Computed values

infinite-layer CaCuO<sub>2</sub>, at p = 10 GPa / PBEsol / resistivity times mean free path, ρλ (in the basal plane): 11.62 10⁻¹⁶ Ω m² / resistivity times mean free path, ρλ (along c): 570.4 10⁻¹⁶ Ω m²
hcp Zn, at p = 20 GPa / WC / resistivity times mean free path, ρλ (in the basal plane): 13.05 10⁻¹⁶ Ω m² / resistivity times mean free path, ρλ (along c): 7.652 10⁻¹⁶ Ω m²
LiAg (P-6m2, No. 187) / PBEsol / resistivity times mean free path, ρλ (in the basal plane): 8.539 10⁻¹⁶ Ω m² / resistivity times mean free path, ρλ (along c): 10.82 10⁻¹⁶ Ω m²
hcp Mg (P6<sub>3</sub>/mmc, No. 194), biaxial ε<sub>∥</sub> = +1.5%, (0001) plane / PBE / resistivity times mean free path, ρλ (in the basal plane): 9.884 10⁻¹⁶ Ω m² / resistivity times mean free path, ρλ (along c): 9.100 10⁻¹⁶ Ω m² / mean in-plane stress, positive in tension: 1.192 GPa
Mo, +2% uniaxial strain parallel to [111] / PBEsol / resistivity times mean free path, ρλ (in the basal plane): 5.944 10⁻¹⁶ Ω m² / resistivity times mean free path, ρλ (along c): 5.910 10⁻¹⁶ Ω m² / energy relative to the unstrained cell: 5.416 meV/atom / uniaxial stress, positive in tension: 5.058 GPa
Ru<sub>2</sub>CuAl (I-4m2, No. 119), in the Ag<sub>2</sub>CuAl lattice / PBEsol / resistivity times mean free path, ρλ (in the basal plane): 10.40 10⁻¹⁶ Ω m² / resistivity times mean free path, ρλ (along c): 15.18 10⁻¹⁶ Ω m²
rock-salt TiC (Fm-3m, No. 225), biaxial ε<sub>∥</sub> = +1.6%, (001) plane / PBEsol / resistivity times mean free path, ρλ (in the basal plane): 23.52 10⁻¹⁶ Ω m² / resistivity times mean free path, ρλ (along c): 24.55 10⁻¹⁶ Ω m² / energy relative to the unstrained cell: 9.159 meV/atom / mean in-plane stress, positive in tension: 9.046 GPa
ZrRuPtSi<sub>2</sub> (I-4m2, No. 119) / r2SCAN / resistivity times mean free path, ρλ (in the basal plane): 16.72 10⁻¹⁶ Ω m² / resistivity times mean free path, ρλ (along c): 9.583 10⁻¹⁶ Ω m² / Poisson's ratio (Hill average): 0.287 / longitudinal speed of sound in a polycrystal: 6.021 km/s / transverse speed of sound in a polycrystal: 3.289 km/s / elastic Debye temperature: 437.4 K
Mo<sub>2</sub>NbCN<sub>2</sub> (P3m1, No. 156) / PBEsol / resistivity times mean free path, ρλ (in the basal plane): 12.18 10⁻¹⁶ Ω m² / resistivity times mean free path, ρλ (along c): 16.82 10⁻¹⁶ Ω m² / Poisson's ratio (Hill average): 0.249 / longitudinal speed of sound in a polycrystal: 8.586 km/s / transverse speed of sound in a polycrystal: 4.963 km/s / elastic Debye temperature: 754.6 K
IrPt (P-6m2) / r2SCAN / resistivity times mean free path, ρλ (in the basal plane): 5.198 10⁻¹⁶ Ω m² / resistivity times mean free path, ρλ (along c): 3.862 10⁻¹⁶ Ω m²
AlIrAgCu (P3m1, No. 156), in the RuIrAgCu lattice / PBEsol / resistivity times mean free path, ρλ (in the basal plane): 9.534 10⁻¹⁶ Ω m² / resistivity times mean free path, ρλ (along c): 10.09 10⁻¹⁶ Ω m²
HfRhCoAl (P4mm, No. 99) / PBEsol / resistivity times mean free path, ρλ (in the basal plane): 10.73 10⁻¹⁶ Ω m² / resistivity times mean free path, ρλ (along c): 30.17 10⁻¹⁶ Ω m² / Poisson's ratio (Hill average): 0.351 / longitudinal speed of sound in a polycrystal: 5.064 km/s / transverse speed of sound in a polycrystal: 2.428 km/s / elastic Debye temperature: 335.2 K
AlB2-type TaB2 (P6/mmm), at 8 GPa / PBEsol / resistivity times mean free path, ρλ (in the basal plane): 5.683 10⁻¹⁶ Ω m² / resistivity times mean free path, ρλ (along c): 5.337 10⁻¹⁶ Ω m²
D022 TiAl<sub>3</sub> (I4/mmm, No. 139), at p = 9 GPa / PBEsol / resistivity times mean free path, ρλ (in the basal plane): 13.57 10⁻¹⁶ Ω m² / resistivity times mean free path, ρλ (along c): 14.32 10⁻¹⁶ Ω m²
TaC<sub>2</sub> (P6/mmm, No. 191), in the TaB<sub>2</sub> lattice / r2SCAN / resistivity times mean free path, ρλ (in the basal plane): 4.266 10⁻¹⁶ Ω m² / resistivity times mean free path, ρλ (along c): 4.843 10⁻¹⁶ Ω m²
NbRu2 (I4/mmm), on the lattice of MoRu2 / PBEsol / resistivity times mean free path, ρλ (in the basal plane): 5.991 10⁻¹⁶ Ω m² / resistivity times mean free path, ρλ (along c): 10.76 10⁻¹⁶ Ω m²
hexagonal NbB<sub>2</sub> / PBEsol / resistivity times mean free path, ρλ (in the basal plane): 6.196 10⁻¹⁶ Ω m² / resistivity times mean free path, ρλ (along c): 5.831 10⁻¹⁶ Ω m²
VWCO (R3m, No. 160) / PBEsol / resistivity times mean free path, ρλ (in the basal plane): 7.019 10⁻¹⁶ Ω m² / resistivity times mean free path, ρλ (along c): 51.74 10⁻¹⁶ Ω m²
Au (Fm-3m), -1% biaxial strain in the (001) plane / PBEsol / resistivity times mean free path, ρλ (in the basal plane): 8.430 10⁻¹⁶ Ω m² / resistivity times mean free path, ρλ (along c): 8.246 10⁻¹⁶ Ω m² / mean in-plane stress, positive in tension: -0.617 GPa
Ta<sub>3</sub>Ru<sub>2</sub>Ga (P4/mmm, No. 123) / r2SCAN / resistivity times mean free path, ρλ (in the basal plane): 10.37 10⁻¹⁶ Ω m² / resistivity times mean free path, ρλ (along c): 36.19 10⁻¹⁶ Ω m² / Poisson's ratio (Hill average): 0.330 / longitudinal speed of sound in a polycrystal: 4.711 km/s / transverse speed of sound in a polycrystal: 2.371 km/s / elastic Debye temperature: 313.2 K
D022 NbPd3 (I4/mmm) / PBEsol / resistivity times mean free path, ρλ (in the basal plane): 11.48 10⁻¹⁶ Ω m² / resistivity times mean free path, ρλ (along c): 17.96 10⁻¹⁶ Ω m²
AlNbCO (P3m1, No. 156), in the AlNbCN lattice / PBEsol / resistivity times mean free path, ρλ (in the basal plane): 35.54 10⁻¹⁶ Ω m² / resistivity times mean free path, ρλ (along c): 26.87 10⁻¹⁶ Ω m²
β-Sn (I41/amd), +4.5% biaxial strain in the (001) plane / PBEsol / resistivity times mean free path, ρλ (in the basal plane): 7.478 10⁻¹⁶ Ω m² / resistivity times mean free path, ρλ (along c): 9.011 10⁻¹⁶ Ω m² / energy relative to the unstrained cell: 33.40 meV/atom / mean in-plane stress, positive in tension: 3.938 GPa
α-Ta, +1.5% equibiaxial strain in (001), other strain components zero / r2SCAN / resistivity times mean free path, ρλ (in the basal plane): 4.546 10⁻¹⁶ Ω m² / resistivity times mean free path, ρλ (along c): 4.342 10⁻¹⁶ Ω m² / energy relative to the unstrained cell: 10.71 meV/atom / mean in-plane stress, positive in tension: 6.163 GPa
NbMo<sub>2</sub> (P-3m1, No. 164) / LDA / resistivity times mean free path, ρλ (in the basal plane): 6.666 10⁻¹⁶ Ω m² / resistivity times mean free path, ρλ (along c): 6.364 10⁻¹⁶ Ω m²
Pd (Fm-3m), -1.2% uniaxial strain along [001] / LDA / resistivity times mean free path, ρλ (in the basal plane): 3.968 10⁻¹⁶ Ω m² / resistivity times mean free path, ρλ (along c): 4.109 10⁻¹⁶ Ω m² / energy relative to the unstrained cell: 0.559 meV/atom / uniaxial stress, positive in tension: -1.081 GPa
hcp Y (P6<sub>3</sub>/mmc, No. 194) / PBEsol / resistivity times mean free path, ρλ (in the basal plane): 13.97 10⁻¹⁶ Ω m² / resistivity times mean free path, ρλ (along c): 6.181 10⁻¹⁶ Ω m²
B2 RuAl (Pm-3m), +2.4% biaxial strain in the (001) plane, other dimensions held / PBEsol / resistivity times mean free path, ρλ (in the basal plane): 5.774 10⁻¹⁶ Ω m² / resistivity times mean free path, ρλ (along c): 5.526 10⁻¹⁶ Ω m² / mean in-plane stress, positive in tension: 10.49 GPa
fluorite-type NbH<sub>2</sub> (Fm-3m, No. 225), -1.2% uniaxial strain parallel to [001] / RPBE / resistivity times mean free path, ρλ (in the basal plane): 7.763 10⁻¹⁶ Ω m² / resistivity times mean free path, ρλ (along c): 8.384 10⁻¹⁶ Ω m²
TaWSi (P3m1, No. 156) / PBEsol / resistivity times mean free path, ρλ (in the basal plane): 11.95 10⁻¹⁶ Ω m² / resistivity times mean free path, ρλ (along c): 9.014 10⁻¹⁶ Ω m²
Nb, biaxial ε<sub>∥</sub> = -1.5%, (001) plane / PBEsol / resistivity times mean free path, ρλ (in the basal plane): 3.749 10⁻¹⁶ Ω m² / resistivity times mean free path, ρλ (along c): 3.870 10⁻¹⁶ Ω m² / energy relative to the unstrained cell: 5.588 meV/atom / mean in-plane stress, positive in tension: -3.809 GPa
TaNbRu<sub>2</sub> (P4/mmm, No. 123) / r2SCAN / resistivity times mean free path, ρλ (in the basal plane): 8.146 10⁻¹⁶ Ω m² / resistivity times mean free path, ρλ (along c): 7.688 10⁻¹⁶ Ω m²